Simulation summary

Crystal; Symmetry; Functional; Shortest bond length from Sc to its first coordination sphere [angstrom]; Longest Sc bond length in the first coordination shell [angstrom]
Ga2ScAl3N4P2; #8; hybrid DFT (HSE06); 2.065; 2.137
yttrium scandium aluminum nitride YSc2Al2N5; #12; DFT (r2SCAN); 2.178; 2.324